hafnon (hafnium(IV) silicate), Mo dopant on a Hf site | r2SCAN with HSE06 band edges | zero phonon line (electron capture at charge +1): 4.14 eV | relaxation energy (electron capture at charge +1): 1.44 eV | mean phonon energy (electron capture at charge +1): 62 meV | lower bound on the Huang Rhys factor (electron capture at charge +1): 23.1 | classical barrier to nonradiative capture (electron capture at charge +1): 1.27 eV | emission width at 300 K (electron capture at charge +1): 0.77 eV
amorphous 2:1:1 indium-gallium-zinc oxide, O atom (bonded to 3 In and 1 Ga; 2.99 Å from the defect) at an O vacancy (charge 0; the missing O was bonded to 4 In; nearest metals In at 1.7 Å, In at 1.9 Å, In at 2.4 Å, In at 2.7 Å and In at 3.6 Å) | r²SCAN (remark: such values missed their lab check; a learned potential made the glass) | quadrupole coupling C_Q of ¹⁷O: 4.09 MHz | field-gradient asymmetry η: 0.47
CH3 adsorbed on Si(100)-(2×1), with one H on each dimer atom, coverage 0.85 per nm², reacted: CH4 (with H from the surface, unbound) | r2SCAN+rVV10 (remark: not checked against measurements; other products may be lower) | reactive adsorption energy from the gas (negative if exothermic): -1.30 eV
gas-phase reaction ZnCl(NHiPr) → ZnHCl + HN=CMe2 | ωB97M(2)//PBE0-D3(BJ) (remark: not checked against measurements) | activation enthalpy at 298 K (one step): 164.6 kJ/mol
the gas-phase dissociative ionization e⁻ + NbCl4(NCO) → NbCl4 + NCO⁺ + 2 e⁻ | r2SCAN-D4//ωB97X-D3(BJ) (remark: not checked against measurements) | thermochemical threshold energy at 0 K: 15.04 eV
4H-SiC(0001) with bilayer-height steps and H termination away from the reaction site, reaction C3H8(g) → CH(CH3)2* + H* (dissociative adsorption) at two neighbouring atoms of a step's edge (bare C and bare C), 2.62 nm² surface cell | RPBE//r2SCAN+rVV10 (remark: not checked against measurements) | adsorption energy before reaction (negative if bound): 0.16 eV | reaction energy (from the separated reactants to the product): -1.07 eV
free-standing (110) slab of polar orthorhombic (Pca21) Hf0.5Zr0.5O2 with 8 cation layers, polarization along the c axis, alternating Hf/Zr layers, coverage of 2 H2O per 37 Å² on each surface | LDA on r2SCAN+rVV10 geometries (remark: the same calculation in r2SCAN+rVV10 missed its lab check) | surface energy (mean of both faces, relative to the crystal and free H2O at 0 K): -0.02 J/m² | energy change from the bare film (per H2O taken up, negative if favorable): -2.072 eV
a-In-Zn-O (In:Zn = 1:2) containing an H_i defect, 156-atom supercell, sample 7 | r²SCAN (remark: a learned potential made the glass; not checked against measurements; the RPA puts such levels lower in energy; corrected for the glass's own relaxation) | transition level below conduction band (+1/-1, between each charge's most stable site, counting only the hydride at -1): -1.17 eV
aqueous cleavage of the B-O bond of B(OH)2-OPO(OH)2 (a cluster model of borophosphosilicate glass) by water, associative route in pure H₂O, 3 explicit waters in addition to the reactants | PBE0-D3(BJ)/SMD//B3LYP-D4 (remark: this method missed its lab check; in ωB97M-V/SMD it lies below a neighboring minimum, so is no barrier from that side) | Gibbs energy of the second transition state relative to the separated reactants (H transfer, 25 °C): -11.1 kJ/mol
atomic Cl adsorbed on H-covered Ru(0001) (1 ML H in fcc sites), adsorbate surface density 0.99 × 10¹⁸ m⁻² | vdW-DF2 | shortest bond from adsorbate Cl to surface Ru: 2.65 Å
gaseous TaH2F⁻, quartet, anion of: fluorodihydridotantalum | ωB97M-V//ωB97X-D3(BJ) (remark: the doublet is spin-contaminated, so the true gap may differ much; a ground state's spin is unsure) | electronic energy of the doublet relative to the quartet: 0.10 eV
clean W(110), reaction Ru(EtCp)2 → C14H17Ru* + H* (by C-H scission; Ru(EtCp)2 = bis(ethylcyclopentadienyl)ruthenium) at a full inhibitor layer of (dimethylamino)trimethylsilane (bound by SiMe3(NMe2) → SiC5H14N* + ½ H2; 2.0 per nm²), 1.48 nm² supercell | r2SCAN+rVV10 (remark: the inhibitors move aside, over an unknown barrier) | Bader charge of the reacting C atom at the transition state: -0.28 e | Bader charge of the reacting H atom at the transition state: -0.15 e
amorphous InGaZnO4 (cooled at 3 K/ps), O atom (bonded to 3 Ga; 3.99 Å from the defect) at interstitial H (charge +1; as a hydroxyl; nearest metals Ga at 2.5 Å, Ga at 2.6 Å, In at 2.6 Å, In at 2.7 Å and In at 2.7 Å) | LAK on r2SCAN geometries (remark: such values missed their lab check; a learned potential made the glass) | quadrupole coupling C_Q of ¹⁷O: 4.93 MHz
iron at the coincidence-lattice interface of copper (111) with the (0001) face of β-phase Si3N4, A = 0.50 nm² per solute, coincidence lattice of 9:1 surface meshes, azimuthal rotation 0°, Si3N4 strained by -0.3% and -0.3% | r²SCAN (remark: not checked against measurements; an idealized interface, with no sites tried inside the Si3N4; the conductor would break within itself first; the fracture surfaces are metastable) | free-surface segregation energy from a substitutional site in bulk Cu (negative if bound) (solute on the Cu fracture surface): -0.01 eV
rutile-structured TiO2 with 1 yttrium substituted for titanium and 1 interstitially incorporated hydrogen per 8 formula units, lowest-energy configuration found, relaxed to zero stress, space group P1, parent rutile axes with a ≤ b | r2SCAN+rVV10 (remark: not checked against measurements; undoped rutile TiO2 comes out much too soft; includes local shifts around the defects) | mean polar displacement of Ti along a: 0.078 Å | mean polar displacement of Ti along b: 0.049 Å | mean polar displacement of Ti along c: 0.012 Å
Mo(110), with half a layer of O in threefold hollows (2×1), surface Mo atom (bonded to O and 10 Mo, and to O of the adsorbate; 1.1 Å below the adsorbate-free surface's top heavy atom) beside intact adsorbed MeOH, coverage 0.89 per nm² | r2SCAN+rVV10 | bond length Mo-O: 2.04 Å | shortest bond length Mo-Mo: 2.59 Å | longest bond length Mo-Mo: 3.18 Å | bond length Mo-O (to the adsorbate): 2.41 Å